First-principles data

Formula	Symmetry	System	Functional	Result
AlNaO₈Ti₃	Cm	-	r2SCAN meta-GGA	enthalpy of formation -3.2 eV per atom
triclinic ruthenium tetraphosphide	-	-	HSE06 hybrid DFT	lattice thermal conductivity (LTC) along the highest-LTC direction, HSE06-BTE, 300 K 37.69 W/(m·K)
Cu₂GeLi	Fm-3m	-	r2SCAN meta-GGA	electrical resistivity of a square nanowire 8 nm wide at 300 K (r2SCAN, with any SOC correction) 19.3 μΩ cm; electron Drude lifetime τ_D at T = 300 K from r2SCAN, with spin–orbit correction if any 11.4 fs; phonon-limited electrical resistivity at 77 K from the Ziman formula 1.31 μΩ cm; plasma frequency (r2SCAN, with any SOC correction) 7.71 eV; phonon-limited TCR at 300 K (r2SCAN, including any SOC correction) 0.358 % per K; ρ_max/ρ_min over directions (r2SCAN, SOC-corrected where applicable) 1.00
B₄MoTi₃W₂	Amm2	-	r2SCAN meta-GGA	net magnetization 0.0 μB/atom
Cd₂HgO₃	C2/m	temperature: 300	Boltzmann equation in r2SCAN	lattice thermal conductivity (κ_xx + κ_yy + κ_zz)/3 at 300 K in r2SCAN 5.59 W/(m·K); r2SCAN BTE phonon thermal conductivity κ_ph in the direction of poorest heat conduction at 300 K 4.35 W/(m·K); ratio of largest to smallest principal lattice thermal conductivity at 300 K from the phonon Boltzmann equation at the r²SCAN level 1.67; r2SCAN average phonon linewidth-to-frequency ratio at 300 K 4.2 %; off-diagonal share of the lattice thermal conductivity at 300 K from r2SCAN Boltzmann transport 4.79 %
CuS₃Sb	Cc	-	HSE06 hybrid DFT	calculated smallest direct band-gap energy E_g,dir 0.80 eV
orthorhombic FeMnP	Pnma	-	r2SCAN meta-GGA	enthalpy of formation -0.5 eV per atom
K2CdO2	Pbcn	-	r2SCAN meta-GGA	shear modulus 18 GPa; elastic modulus (E) 48 GPa